First-principles data

DD-RSH-CAM gives Mn substituting for Fe in NaLa2FeO6 (R-3) (1 in 4) a calculated gap between the highest occupied and lowest unoccupied levels of 0.861 eV, a net μ_spin per cell of 11 μ_B and a highest spin moment of any atom of 3.659 μ_B.

DFT-LDA gives Pd substituting for Au in LiAuP2 (Cc) (1 in 10) a calculated gap between the highest occupied and lowest unoccupied levels of 0.000 eV.

PBEsol+D3 predicts that the P_S defect (site 3 of 3) in Ba₂HgS₃ (No. 62) (x_P = 8.33%) has a calculated gap between the highest occupied and lowest unoccupied levels of 0.000 eV.

PBE0 gives the Al_Hg defect (site 2 of 2) in MgHgCdTe₃ (No. 156) (1 out of 6) a calculated gap between the highest occupied and lowest unoccupied levels of 0.000 eV.